{"formula": "Ga2Pd6Sc", "sg": "No. 12", "xc": "HSE06", "computed band gap [eV]": 0.0}
{"formula": "HfO8SiTi2", "sg": "No. 65", "xc": "TASK", "computed band gap [eV]": 2.6}
{"formula": "Gd2Te3", "sg": "Pnma", "case": "(001) surface, 11.6 Å film", "xc": "PBEsol", "remark": "doubtful: the gap is so narrow that the bands may be crossed or inverted", "computed band gap [eV]": 0.1}
{"formula": "BaCaP2", "sg": "No. 187", "xc": "optB88-vdW", "computed band gap [eV]": 0.3}